Computed values

a free-standing (100) film of 6 cation layers cut from polar orthorhombic (Pca21) ZrO2, polar axis c, 1×2 cell, bare, doped with 2 Sc for Zr and 1 O vacancy per 51 Å² cell, dopants in the second cation layer / PBEsol on r2SCAN+rVV10 geometries (remark: the same calculation in r2SCAN+rVV10 missed its lab check; includes a move of the O vacancy to the surface; includes a rearrangement of a face with the dopants in the middle) / segregation energy from the film's middle (negative if favorable): -0.194 eV per Sc